Computed values

Calculations on Li2MgSnS4 (P2/m) (on the lattice of Li2MgSnSe4) with HISS yield a calculated smallest direct gap of 2.355 eV.

Calculations on trigonal Zn2Cd6SSe7 (P3m1, #156) (+1.5% biaxial strain in the (0001) plane) with HISS yield a calculated smallest direct gap of 2.083 eV, an energy relative to the unstrained cell of 3.602 meV/atom and a mean in-plane stress, positive in tension of 1.425 GPa.

Calculations on rhombohedral rubidium hydrosulfide (R3m, #160) (on the lattice of CsHS) with DFT-HSE06 yield a calculated smallest direct gap of 3.883 eV.

With r²SCAN0, we obtain for rhombohedral SrB2PtO6 (R-3, #148) (+1% biaxial strain in the (11-20) plane) a calculated smallest direct gap of 5.239 eV.